Computed values

RuPt2RhNi2 in C2
functional: DFT-PBE
remark: doubtful: it includes the strain energy of another functional's geometry
energy of mixing from RuRh3Ni2 and RuPt3Ni2 in the C2/m structure: -7.289 meV/atom